Simulation summary

Q: What does B3LYP-D4/C-PCM with no outer waters give for the neutral complex [Hf(H2P2O7)(OH)2(H2O)4] in water (capped trigonal prismatic, singlet, ligand bound by 1 phosphoryl O, protonated at phosphoryl O ×2; ligand, in any protonation state: pyrophosphate)?
A: The bond length from Hf to the ligand's phosphoryl O is 2.163 Å, the shortest bond length from Hf to hydroxide is 2.012 Å, the longest bond length from Hf to hydroxide is 2.022 Å, the shortest bond length from Hf to water is 2.239 Å and the longest bond length from Hf to water is 2.312 Å.